DFT results

When Ti₆IrSb (Pm3̄) is calculated with DFT-LDA, the density of states within about 0.4 eV of the Fermi level is 1.205 states/eV per atom and the highest zone-centre vibration of the computed cell is 315.4 cm⁻¹.
We ran r²SCAN on alpha-Rb2Te (Pnma) and found that its volume is 46.6 Å³/atom.